Simulation summary

compound  symmetry  case  method  remark  result
ZrV3B4  Pmm2  on the lattice of ZrTa3B4  r²SCAN  -  average nearest-neighbour interatomic distance 2.115 Å; mean distance between the V site and its first-shell neighbors 2.372 Å
TiRu7  Fm-3m  -  HSEsol  doubtful  D(E) averaged from about 0.2 eV below to about 0.2 eV above EF 0.960 states/eV per atom